At the r2SCAN+rVV10 on rescaled PBEsol geometries level, cleavage fracture on a (0001) plane decorated with Be_Co substitutional defects in cobalt metal [P6₃/mmc] (4.78 Be per nm² or 1 per 4 primitive cells of the plane, neutral cell, cut between atomic planes 1.98 Å apart) (remark: not checked against measurements) shows an energy per unit cross-sectional area to cleave into two relaxed surfaces of 4.96 J/m².

At the r2SCAN+rVV10 on r2SCAN geometries level, cleavage fracture on a (111) plane decorated with Ti_Cu substitutional defects in copper [Fm-3m] (4.52 Ti per nm² or 1 per 4 primitive cells of the plane, neutral cell, cut between atomic planes 2.06 Å apart) (remark: not checked against measurements) shows an energy per unit cross-sectional area to cleave into two relaxed surfaces of 3.62 J/m².

According to RPBE on rescaled r2SCAN geometries, cleavage fracture on a (111) plane decorated with Pd_Al substitutional defects in aluminium [Fm-3m] (3.63 Pd per nm² or 1 per 4 primitive cells of the plane, neutral cell, cut between atomic planes 2.30 Å apart) (remark: not checked against measurements) has an energy per unit cross-sectional area to cleave into two relaxed surfaces of 1.469 J/m².

According to RPBE, the L12 Al3Sc(111) / about 5 Å of melt-quenched TaN / L12 Al3Sc(111) junction (the lowest in energy of 3 small samples, listed from the bottom up, close-packed rows parallel, the two leads aligned) (remark: the same calculation in r2SCAN missed its lab check; a learned potential made the glass; the film has reacted with the leads; the parted faces rebuild) has a relaxed work of separation at the weakest rigid cut of 1.95 J/m².

At the RPBE on rescaled r2SCAN geometries level, (10-10) cleavage of ruthenium metal [P6₃/mmc] (cut between atomic planes 1.56 Å apart) (remark: not checked against measurements; may be of another magnetic state) shows a relaxed cleavage energy (sum over both faces, 1×1 cell) of 5.43 J/m², a sum of the unrelaxed surface energies of the two cleavage faces (γ1 + γ2) of 5.59 J/m² and an ideal cleavage strength (rigid separation, estimated at the opening where the r2SCAN stress peaks) of 39.1 GPa.

At the r2SCAN+rVV10 on r2SCAN geometries level, cleavage on the (110) plane of NaCl [Fm-3m] (cut between atomic planes 1.98 Å apart, with Na and Cl outermost on both sides) (remark: not checked against measurements) shows a relaxed cleavage energy (sum over both faces, 1×1 cell) of 0.957 J/m², a sum of the unrelaxed surface energies of the two cleavage faces (γ1 + γ2) of 1.013 J/m² and an ideal cleavage strength (rigid separation, estimated at the opening where the r2SCAN stress peaks) of 5.44 GPa.

At the r2SCAN+rVV10 on r2SCAN geometries level, (310) cleavage of nickel monoaluminide [Pm-3m] (cut between atomic planes 0.90 Å apart, with Ni and Al outermost on both sides) (remark: not checked against measurements; r2SCAN probably overstates the clean faces' magnetism) shows a relaxed cleavage energy (sum over both faces, 1×1 cell) of 5.23 J/m², a sum of the unrelaxed surface energies of the two cleavage faces (γ1 + γ2) of 5.49 J/m² and an ideal cleavage strength (rigid separation, estimated at the opening where the r2SCAN stress peaks) of 29.6 GPa.

According to PBEsol on rescaled r2SCAN geometries, (100) cleavage of hafnium dioxide [P2₁/c] (baddeleyite structure, axes a < b < c, β = 100°, cut between atomic planes 0.72 Å apart, with O outermost on both sides) (remark: not checked against measurements) has a relaxed cleavage energy (sum over both faces, 1×1 cell) of 3.62 J/m², a sum of the unrelaxed surface energies of the two cleavage faces (γ1 + γ2) of 4.65 J/m² and an ideal cleavage strength (rigid separation, estimated at the opening where the r2SCAN stress peaks) of 39.0 GPa.